Simulation summary

Compound & Space group & Theory & Optical anisotropy Δn & Refractive index \\
\hline
Na$_{7}$SbO$_{6}$ & R3 & r2SCANh, of the electrons alone, at long wavelengths & 0.012 & 1.666 \\
Ag$_{2}$S$_{3}$ & Fdd2 & HSE06, of the electrons alone, at long wavelengths & 0.447 & 2.227 \\
ZrSi$_{2}$O$_{6}$ & C2/c & HSE06, of the electrons alone, at long wavelengths & 0.054 & 1.695 \\
Cu$_{3}$ScSe$_{3}$ & R$\bar{3}$ & HSE06, of the electrons alone, at long wavelengths & 0.210 & 3.063 \\
Zn2ScSbO6 & R3 & r2SCANh, of the electrons alone, at long wavelengths & 0.030 & 1.999 \\
ilmenite-type MgSnO3 & R-3 & PBE0, of the electrons alone, at long wavelengths & 0.084 & 1.850 \\
KTaS$_{5}$ & P2$_{1}$/c & r2SCANh, of the electrons alone, at long wavelengths & 0.538 & 2.263 \\
CuZn2F5 & Cmcm & r2SCAN0, of the electrons alone, at long wavelengths & 0.012 & 1.528 \\
Na$_{2}$OsO$_{4}$ & P$\bar{6}$2m & r2SCANh, of the electrons alone, at long wavelengths & 0.479 & 2.012 \\
Na$_{3}$Sr$_{2}$SbO$_{6}$ & C2/m & PBE0, of the electrons alone, at long wavelengths & 0.104 & 1.721 \\
ZnAl$_{2}$GeN$_{4}$ & Pmn2$_{1}$ & r2SCANh, of the electrons alone, at long wavelengths & 0.029 & 2.146 \\
MgZn$_{2}$Se$_{3}$ & Cc & HSEsol, of the electrons alone, at long wavelengths & 0.009 & 2.336 \\
Lu$_{2}$CdO$_{4}$ & Fd$\bar{3}$m & r2SCAN0, of the electrons alone, at long wavelengths & 0.000 & 1.885 \\
Ge$_{19}$Sb$_{4}$I$_{4}$ & P$\bar{4}$3n & r2SCAN0, of the electrons alone, at long wavelengths & 0.000 & 3.795 \\
BaMg$_{2}$S$_{3}$ & Cmcm & r2SCAN, of the electrons alone, at long wavelengths & 0.020 & 2.166 \\
ordered Ga$_{0.5}$Al$_{1.5}$O$_{3}$ & P$\bar{1}$ & HSE06, of the electrons alone, at long wavelengths & 0.018 & 1.757 \\
MgAl2SnAs4 & I-42m & HSEsol, of the electrons alone, at long wavelengths & 0.052 & 2.974 \\
NaLi$_{2}$ErI$_{6}$ & C2 & r2SCAN, of the electrons alone, at long wavelengths & 0.089 & 1.933 \\
CuPN2 & I-42d & r2SCANh, of the electrons alone, at long wavelengths & 0.023 & 2.362 \\
SnGe3O8 & Immm & r2SCANh, of the electrons alone, at long wavelengths & 0.088 & 1.972 \\
calcium pyrovanadate & P$\bar{1}$ & r2SCAN, of the electrons alone, at long wavelengths & 0.066 & 1.899 \\
melilite-type K$_{2}$CoV$_{2}$O$_{7}$ & - & HSE06, on the structure from r2SCAN+U, of the electrons alone, at long wavelengths & 0.188 & 1.726 \\
Ba$_{2}$Si$_{5}$N$_{8}$ & Pmn2$_{1}$ & r2SCAN, of the electrons alone, at long wavelengths & 0.018 & 2.146 \\
Ba$_{2}$Ti$_{3}$O$_{8}$ & P4bm & r2SCAN, of the electrons alone, at long wavelengths & 0.057 & 1.887 \\
normal spinel magnesium indium oxide & - & r2SCAN, of the electrons alone, at long wavelengths & 0.000 & 1.915 \\
Ba$_{5}$Dy$_{8}$Zn$_{4}$O$_{21}$ & I4/m & PBE0, of the electrons alone, at long wavelengths & 0.003 & 1.990 \\
Pr$_{2}$Ti$_{2}$O$_{5}$S$_{2}$ & I4/mmm & r2SCANh, of the electrons alone, at long wavelengths & 0.015 & 2.399 \\
MgGaF$_{5}$ & P$\bar{1}$ & r2SCAN0, of the electrons alone, at long wavelengths & 0.011 & 1.397 \\
BaAlSi$_{5}$O$_{2}$N$_{7}$ & P1 & HSE06, of the electrons alone, at long wavelengths & 0.040 & 1.913 \\
PrHfF$_{7}$ & P2$_{1}$ & r2SCAN0, of the electrons alone, at long wavelengths & 0.007 & 1.433 \\
Ag2ZnSnS4 & I-42m & HSE06, of the electrons alone, at long wavelengths & 0.066 & 2.436 \\
Li$_{4}$CuNi$_{3}$(PO$_{4}$)$_{4}$ & Pm & HSE06, on the structure from r2SCAN+U, of the electrons alone, at long wavelengths & 0.036 & 1.735 \\